First-principles data

Experiment gives NaBiSe2 (NaCl type, disordered cations, Fm-3m) a density of 6.4 g/cm³ (powder, pycnometer). According to r2SCAN+rVV10, NaBiSe2 (#227) has a crystal density of 6.15 g/cm³, a formation energy ΔEcp relative to the most competing phases of -76 meV per atom and an atomization energy per atom of 3.13 eV/atom.
At the r2SCAN level, Cs27Ga11Te10 (#143) shows a crystal density of 3.88 g/cm³, a formation energy ΔEcp relative to the most competing phases of 56 meV per atom and an atomization energy per atom of 2.31 eV/atom.
At the r2SCAN+rVV10 level, K2Ba5F12 (R-3m) shows a crystal density of 4.32 g/cm³, a formation energy ΔEcp relative to the most competing phases of 25 meV per atom and an atomization energy per atom of 5.18 eV/atom.
At the r2SCAN level, Zr8C7Sb2 (P-3m1) shows a crystal density of 6.57 g/cm³, a formation energy ΔEcp relative to the most competing phases of 15 meV per atom, an atomization energy per atom of 7.04 eV/atom and an electronic DOS g(EF) of 0.18 per eV per atom.
According to r2SCAN, Hf2TiAl (#139) has a crystal density of 9.35 g/cm³, a formation energy ΔEcp relative to the most competing phases of 55 meV per atom, an atomization energy per atom of 5.47 eV/atom and an electronic DOS g(EF) of 0.88 per eV per atom.
At the r2SCAN level, Sr4AlTi3O12 (#229) shows a crystal density of 5.06 g/cm³, a formation energy ΔEcp relative to the most competing phases of 25 meV per atom, an atomization energy per atom of 6.25 eV/atom and an electronic DOS g(EF) of 0.29 per eV per atom.
According to r2SCAN, L12 ZrPt3 (#221) has a crystal density of 17.27 g/cm³, a formation energy ΔEcp relative to the most competing phases of 14 meV per atom, an atomization energy per atom of 6.77 eV/atom and an electronic DOS g(EF) of 0.11 per eV per atom.
According to r2SCAN, Mg15Pt16 (#123) (no spin) has a crystal density of 11.87 g/cm³, an atomization energy per atom of 4.61 eV/atom and an electronic DOS g(EF) of 0.236 per eV per atom.
According to r2SCAN, Li2VF6 (#10) has a crystal density of 3.01 g/cm³, a formation energy ΔEcp relative to the most competing phases of 37 meV per atom and an atomization energy per atom of 4.63 eV/atom.
According to r2SCAN, Ta3W2Sb2 (#139) has a crystal density of 13.44 g/cm³, a formation energy ΔEcp relative to the most competing phases of 101 meV per atom, an atomization energy per atom of 6.48 eV/atom and an electronic DOS g(EF) of 0.49 per eV per atom.
According to r2SCAN, NaCa2Nd5Al4O16 (Pmm2) has a crystal density of 5.94 g/cm³ and a formation energy ΔEcp relative to the most competing phases of 21 meV per atom.
According to r2SCAN+rVV10, Na2Zr8N9 (#166) has a crystal density of 5.98 g/cm³, a formation energy ΔEcp relative to the most competing phases of 28 meV per atom, an atomization energy per atom of 6.69 eV/atom and an electronic DOS g(EF) of 0.24 per eV per atom.
Measurements on PtBi2 (Pa-3) find a density of 13.526 g/cm³ (pyrite, 298 K). At the r2SCAN level, pyrite-type PtBi2 (Pa-3) shows a crystal density of 13.13 g/cm³, a formation energy ΔEcp relative to the most competing phases of 13 meV per atom, an atomization energy per atom of 3.68 eV/atom and an electronic DOS g(EF) of 0.28 per eV per atom.
At the r2SCAN level, Ba2AgO3 (#63) shows a crystal density of 6.53 g/cm³, a formation energy ΔEcp relative to the most competing phases of -46 meV per atom and an atomization energy per atom of 4.62 eV/atom.
At the r2SCAN level, Y2NiSi3 (#20) shows a crystal density of 4.83 g/cm³, a formation energy ΔEcp relative to the most competing phases of 19 meV per atom, an atomization energy per atom of 5.37 eV/atom and an electronic DOS g(EF) of 0.37 per eV per atom.
According to r2SCAN, Mn6Fe4Ge5Si (#38) has a crystal density of 7.30 g/cm³, a formation energy ΔEcp relative to the most competing phases of 21 meV per atom, an atomization energy per atom of 4.06 eV/atom and an electronic DOS g(EF) of 0.47 per eV per atom.
According to r2SCAN, SmTa26C27 (#225) has a crystal density of 14.12 g/cm³ and an electronic DOS g(EF) of 0.295 per eV per atom.
At the r2SCAN+rVV10 level, Hf2Hg2B3 (#164) shows a crystal density of 13.49 g/cm³, a formation energy ΔEcp relative to the most competing phases of 21 meV per atom, an atomization energy per atom of 5.53 eV/atom and an electronic DOS g(EF) of 0.21 per eV per atom.
According to r2SCAN, Sr4Nb4O13(O2) (P21) (no spin) has a crystal density of 5.07 g/cm³ and an atomization energy per atom of 6.30 eV/atom.
According to r2SCAN, Au4AlO2 (#166) has a crystal density of 14.51 g/cm³, a formation energy ΔEcp relative to the most competing phases of 35 meV per atom, an atomization energy per atom of 4.44 eV/atom and an electronic DOS g(EF) of 0.14 per eV per atom.
At the r2SCAN+rVV10 level, (CH4)(S8) (#3) shows a crystal density of 1.72 g/cm³, a formation energy ΔEcp relative to the most competing phases of 17 meV per atom and an atomization energy per atom of 3.29 eV/atom.
At the r2SCAN+rVV10 level, LaY2O3(OH)Se (#166) shows a crystal density of 5.44 g/cm³, a formation energy ΔEcp relative to the most competing phases of 49 meV per atom and an atomization energy per atom of 6.41 eV/atom.
According to r2SCAN, Li6SrMg4Si2Te2Se2 (#166) has a crystal density of 3.03 g/cm³, a formation energy ΔEcp relative to the most competing phases of 33 meV per atom and an atomization energy per atom of 3.17 eV/atom.
At the r2SCAN level, Na4Cu2SbP (#38) shows a crystal density of 3.52 g/cm³, a formation energy ΔEcp relative to the most competing phases of 32 meV per atom and an atomization energy per atom of 2.67 eV/atom.
At the r2SCAN+rVV10 level, RbPb2BiSe4 (#25) shows a crystal density of 7.00 g/cm³, a formation energy ΔEcp relative to the most competing phases of 114 meV per atom and an atomization energy per atom of 3.23 eV/atom.
When BaSO4 (Pnma) is measured, the density is 4.5 g/cm³ (rhombic). According to PBEsol, BaSO4 (#62) has a crystal density of 4.53 g/cm³ and a formation energy ΔEcp relative to the most competing phases of -151 meV per atom.
At the r2SCAN+rVV10 level, CrW2O9 (#2) shows a crystal density of 5.97 g/cm³, a formation energy ΔEcp relative to the most competing phases of 32 meV per atom and an atomization energy per atom of 5.94 eV/atom.
According to r2SCAN, CoNi4Be2Bi (P4/nmm) has a crystal density of 8.55 g/cm³, a formation energy ΔEcp relative to the most competing phases of 95 meV per atom, an atomization energy per atom of 4.29 eV/atom and an electronic DOS g(EF) of 0.55 per eV per atom.
At the r2SCAN level, Sr8Al12SbO24I (#215) shows a crystal density of 3.27 g/cm³, a formation energy ΔEcp relative to the most competing phases of -16 meV per atom and an atomization energy per atom of 6.00 eV/atom.
At the r2SCAN+rVV10 level, Sc5BiSb4 (P63/mmc) shows a crystal density of 5.99 g/cm³, a formation energy ΔEcp relative to the most competing phases of -1 meV per atom, an atomization energy per atom of 4.56 eV/atom and an electronic DOS g(EF) of 0.17 per eV per atom.
At the r2SCAN+U level, Cr7ThTiSn8As7O48 (#5) shows a crystal density of 6.22 g/cm³.
At the rev-vdW-DF2 level, Al2TiTe4 (#160) shows a crystal density of 5.02 g/cm³ and a formation energy ΔEcp relative to the most competing phases of 92 meV per atom.